PdPtAu2Sn6 (P21/c) by DFT-r2SCAN -> N(EF) 0.32 per eV per atom